ωB97X-D3(BJ) predicts that the reactant complex of the gas-phase ligand exchange Cu(iPr-amd) + Al(CH3)2Cl → CuCl + Al(iPr-amd)(CH3)2 (singlet; iPr-amd: N,N'-diisopropylacetamidinate) has a Cu-H Mayer bond order (additional bond between the two reactants) of 0.15 and a total Hirshfeld charge on the first reactant's atoms of 0.30 e.